Calculated properties

[r²SCAN+rVV10] U2ZnRb2S6 [C2/m]: net magnetization = 0.36 μB/atom
[r²SCAN+rVV10] TcLiKCl6 [P-31c]: mean combined spin moment of each Tc atom and the polarization it induces = 3 μ_B